1. TiGeO₄ (I4̄), +1.5% biaxial strain in the (001) plane: MACE-MPA-0+D3(BJ) (machine-learned potential) volume 20.0 Å³/atom
2. ZrPt₂SSe₅ (P3m1): r2SCAN (remark: doubtful: it includes the strain energy of another functional's geometry) formation energy -0.81 eV/atom
3. CrPd (P4/mmm): PBEsol bulk modulus 144 GPa
4. In₆NSb₂PAs₂ (Cm), +1.2% biaxial strain in the (001) plane: r2SCAN lattice constant a 16.14 Å, lattice constant b 4.293 Å, lattice constant c 9.999 Å, density 5.621 g/cm³, mean distance to the nearest neighbour 2.519 Å, shortest distance from Sb to its first shell of neighbours 2.755 Å
5. TaRh4Al5 (P4/mmm): LDA volume 13.5 Å³/atom
6. Sr₄Zn₃Ga (Pmm2): PBEsol volume 30.0 Å³/atom
7. V7Rh (Im-3m): LDA density of states within about 0.2 eV of the Fermi level 1.229 states/eV per atom, shear modulus (Hill average) 48.82 GPa, Young's modulus (Hill average) 136.7 GPa, elastic constant C11 365.2 GPa, elastic constant C12 157.7 GPa, elastic constant C44 27.88 GPa
8. Li₂NbO₃ (Immm): PBEsol density of states within about 0.2 eV of the Fermi level 0.227 states/eV per atom